Simulation summary

With r²SCAN+rVV10, we obtain for the point defect Pᵢ in orthorhombic SmCsSiS₄ [P2₁2₁2₁] (remark: with one S atom pushed out of its site, with the framework broken) a binding energy of a single interstitial P atom of -2.16 eV.
With r²SCAN, we obtain for the point defect Pᵢ in tetragonal Mg₆BaGe₂ [P4/mmm] a binding energy of a single interstitial P atom of 0.44 eV, an excess volume of the cell with one added P atom over the pristine cell of 26.7 Å3 and a total magnetic moment of the cell with one extra P atom relative to the pristine cell of 0.00 Bohr magnetons.
Calculations on the point defect Pᵢ in trigonal MoVC [P3m1] with r²SCAN (remark: with the framework broken) yield a binding energy of a single interstitial P atom of -1.57 eV.
With r²SCAN, we obtain for the point defect Pᵢ in tetragonal In₂Mg₆N [P4/mmm] a binding energy of a single interstitial P atom of 0.02 eV, an excess volume of the cell with one added P atom over the pristine cell of 26.2 Å3 and a total magnetic moment of the cell with one extra P atom relative to the pristine cell of 0.00 Bohr magnetons.
With r²SCAN, we obtain for the point defect Pᵢ in monoclinic Nb₆C₅ a binding energy of a single interstitial P atom of -1.43 eV, an excess volume of the cell with one added P atom over the pristine cell of 12.5 Å3 and a total magnetic moment of the cell with one extra P atom relative to the pristine cell of 0.00 Bohr magnetons.
Calculations on the point defect Pᵢ in orthorhombic FeDy₂N₃ [Immm] with r²SCAN (remark: may include the filling of a band) yield a binding energy of a single interstitial P atom of -4.18 eV.
Calculations on the point defect Pᵢ in monoclinic Pt₇Ti₃ [C2/m] with r²SCAN yield a binding energy of a single interstitial P atom of -2.05 eV, an excess volume of the cell with one added P atom over the pristine cell of 19.7 Å3 and a total magnetic moment of the cell with one extra P atom relative to the pristine cell of 1.91 Bohr magnetons.
Calculations on the point defect Pᵢ in L12 Al₃Hf [Pm-3m] with r²SCAN (remark: sensitive to the k-mesh, with the framework broken) yield a binding energy of a single interstitial P atom of -2.63 eV.
Calculations on the point defect Pᵢ in o-Ni₄B₃ with r²SCAN (remark: with one B atom pushed out of its site, with the framework broken) yield a binding energy of a single interstitial P atom of -2.33 eV.
Calculations on the point defect Pᵢ in orthorhombic Ti₂HfN₂ [Immm] with r²SCAN yield a binding energy of a single interstitial P atom of 0.46 eV, an excess volume of the cell with one added P atom over the pristine cell of 10.5 Å3 and a total magnetic moment of the cell with one extra P atom relative to the pristine cell of 0.00 Bohr magnetons.
With r²SCAN, we obtain for the point defect Pᵢ in hexagonal W₅N₆ [P6₃/mcm] a binding energy of a single interstitial P atom of -4.55 eV, an excess volume of the cell with one added P atom over the pristine cell of 9.9 Å3 and a total magnetic moment of the cell with one extra P atom relative to the pristine cell of 0.00 Bohr magnetons.
Calculations on the point defect Pᵢ in orthorhombic ZnHf₃N [Cmcm] with r²SCAN (remark: with one N atom pushed out of its site, with the framework broken) yield a binding energy of a single interstitial P atom of -0.44 eV.